DFT results

Within MACE-MPA-0 (machine-learned potential), Sr2PbHfO6 (Pmm2) is found to have an E$_{f}$ of -2.64 eV atom⁻¹.
Within PET-OMat-S (machine-learned potential), hexagonal WCrN$_{2}$ (P$\bar{6}$m2) (-0.5% biaxial strain in the (0001) plane) is found to have an E$_{strain}$ of 0.872 meV/atom and an average in-plane stress (tensile positive) of -2.930 GPa.
Within DFT (PBE), Ti4C3N (R-3m) (-0.75% biaxial strain in the (0001) plane) is found to have a density of states within about 0.2 eV of the Fermi energy of 0.213 states/eV per atom, an E$_{strain}$ of 2.210 meV/atom and an average in-plane stress (tensile positive) of -4.484 GPa.
Within HSE06@PBE, cubic disodium tungstate is found to have a calculated min. direct gap of 6.662 eV.
Within r2SCAN meta-GGA, trigonal ZnMg$_{2}$O$_{3}$ (P$\bar{3}$m1) (-1.2% biaxial strain in the (0001) plane) is found to have a cell parameter a of 2.956 Å, a unit cell dimension c of 14.70 Å, a crystal density of 4.838 g/cm^3, an average distance from each atom to its closest neighbor of 2.092 Å, a minimum distance from O to its nearest neighbors of 2.081 Å and a longest O–neighbour distance in the first coordination sphere of 2.125 Å.
tetragonal Zn$_{2}$GaNi (P4/mmm) was studied in PW91 (remark: doubtful), where its mean carrier speed at the Fermi energy equals 6.860 10⁵ m/s.
Within DFT (PBEsol), Ga2NP (Cm) (+2% uniaxial strain along [100]) is found to have a cell parameter a of 18.55 Å, a b-axis lattice constant of 3.481 Å, a unit cell dimension c of 5.748 Å, a crystal density of 4.950 g/cm^3, an average distance from each atom to its closest neighbor of 2.064 Å and a minimum distance from P to its nearest neighbors of 2.280 Å.
TaNbNi6 (Pmm2) (+1.5% biaxial strain in the (100) plane, other dimensions held) was studied in SevenNet-l3i5 (machine-learned potential), where its E$_{strain}$ equals 7.875 meV/atom and its average in-plane stress (tensile positive) equals 6.527 GPa.